In2HfSe3 (P21/m), sheet, 2 layers
functional: N12
effective mass of electrons: 0.48 m_0

Cs2OsO2Cl4(100) slab (I4/mmm), 3.6 Å thick
functional: DFT-PBEsol
ionization energy: 5.6 eV

MgSc2Sn2 (P4/mbm)
functional: r2SCAN+rVV10
density of states within about 0.2 eV of the Fermi energy: 0.372 states/eV per atom

CdZn2SSe2 (I-4m2), neutral Se vacancy, 30-atom supercell, referenced to the pure elements
functional: DFT-PBEsol
formation energy: 2.5 eV